First-principles data

At the HSE06 level, orthorhombic BaLa₄Cr₄TiO₁₅ (space group Cmmm, No. 65) shows a theoretical band gap of 3.29 eV.
According to r2SCAN+U, orthorhombic Li₁₁Co₂O₈ (space group Pmm2, No. 25) has a mean Bader basin volume (Li) of 3.0 Å³, a mean Bader basin volume (Co) of 11.0 Å³ and a mean Bader basin volume (O) of 17.4 Å³.
At the r2SCAN+U shifted to the HSE06 gap level, MgNiF4 (space group Cmmm) shows a refractive index at 589 nm (along a) of 1.47, a refractive index at 589 nm (along b) of 1.46 and a refractive index at 589 nm (along c) of 1.49.
According to r2SCAN, orthorhombic KBeScS₃ (space group Cmcm, No. 63) has a quadrupole coupling size (Be) of 0.414 MHz, a highest NQR line (Be) of 0.215 MHz, a field gradient Vzz (Sc) of 2.33 ×10²¹ V/m², a field gradient's asymmetry (Sc) of 0.07, a quadrupole coupling size (Sc) of 12.4 MHz and a highest NQR line (Sc) of 2.65 MHz.
According to r2SCAN, orthorhombic Mg₂AgSn₂ (space group Cmmm, No. 65) has a states at Fermi level with spin-orbit coupling of 0.41 per eV per atom.
According to r2SCAN, monoclinic LiMgBeH₅ (space group C2/c, No. 15) has a distance to the next valence band of 0.58 eV.
At the r2SCAN level, monoclinic Ag₃Ga₇ (space group C2/m, No. 12) shows a resistivity times mean free path along worst axis of 11.7 ×10⁻¹⁶ Ω m².
At the r2SCAN+U level, monoclinic Cs₆Cr₂O₇ (space group P2₁/c, No. 14) shows a mean Bader charge (Cs) of 0.83 e, a mean Bader charge (Cr) of 1.92 e and a mean Bader charge (O) of -1.26 e.
At the r2SCAN level, tetragonal FeCo₂SnN (space group P4/mmm, No. 123) shows a states at Fermi level with spin-orbit coupling of 0.28 per eV per atom.
According to r2SCAN, monoclinic IrPd₂Bi₄ (space group C2/m, No. 12) has a states at the Fermi level of 0.42 per eV per atom.
According to r2SCAN+rVV10, monoclinic UCl₃F (space group C2/m, No. 12) has a sizes of spin moments (with spin-orbit coupling, U) of 1.58 μB and a net spin moment (with spin-orbit coupling) of 1.92 μB per formula unit.
At the r2SCAN+rVV10 shifted to the HSE06 gap level, triclinic RbTlS₄ (space group P1, No. 1) shows a refractive index at long wavelengths of 2.35, an electronic permittivity of 5.54, a refractive index at 589 nm of 2.60, a birefringence at long wavelengths of 0.326, a birefringence at 589 nm of 0.419 and an onset of direct absorption at 1 per μm of 2.60 eV.
At the r2SCAN+rVV10 level, trigonal Bi₂In₂Se₅ (space group P3̄m1, No. 164) shows an electrons per atom (filled shells, Se 4p) of 4.5 and a band centre from the Fermi level (filled shells, Se 4p) of -3.53 eV.
According to r2SCAN, cubic SrPdAu₄ (space group F4̄3m, No. 216) has a mean Bader charge (Sr) of 1.45 e, a mean Bader charge (Pd) of -0.25 e and a mean Bader charge (Au) of -0.30 e.
At the r2SCAN level, rhombohedral Sc₄RuCu₂In (space group R3̄m, No. 166) shows a formation energy of -0.43 eV per atom.
According to HSE06, cubic Rb₄NaZn₃F₁₂ (space group Im3̄m, No. 229) has a theoretical gap of one spin of 7.78 eV.
According to r2SCAN, La2Cu3Al (space group P63/mmc) has a volume of 19.4 Å³ per atom.
At the r2SCAN level, cubic Tb₂MnGa₆ (space group Fm3̄m, No. 225) shows a site moments without 4f moments (Mn) of 2.96 μB and a site moments without 4f moments (Ga) of -0.04 μB.
According to r2SCAN, monoclinic Au₆Ga₂Ge (space group C2/m, No. 12) has a mean Bader basin volume (Au) of 20.5 Å³, a mean Bader basin volume (Ga) of 13.2 Å³ and a mean Bader basin volume (Ge) of 15.1 Å³.
At the r2SCAN level, orthorhombic Sc₄FeSe (space group Pnma, No. 62) shows an electrons per atom (filled shells, Sc 3d) of 1.9, a band centre from the Fermi level (filled shells, Sc 3d) of -1.54 eV, an electrons per atom (filled shells, Fe 3d) of 6.8, a band centre from the Fermi level (filled shells, Fe 3d) of -2.27 eV, an electrons per atom (filled shells, Se 4p) of 4.8 and a band centre from the Fermi level (filled shells, Se 4p) of -5.02 eV.
At the r2SCAN level, orthorhombic K₂TlTaO₄ (space group Fmm2, No. 42) shows a formation energy of -2.18 eV per atom.
According to r2SCAN+rVV10, C9H10N4O3 (space group P-1) has an energy above hull of 249 meV/atom, a cohesive energy of 4.87 eV/atom and a density of 1.50 g/cm³.
At the r2SCAN level, rhombohedral Zr₂B (space group R3m, No. 160) shows a width of hyperbolic range of 0.00 eV and a mean interband ε2 from 800 to 2500 nm of 44.
According to r2SCAN, MnGa2S4 (space group Pm) has a mean Bader basin volume (Mn) of 13.8 Å³, a mean Bader basin volume (Ga) of 12.6 Å³ and a mean Bader basin volume (S) of 28.5 Å³.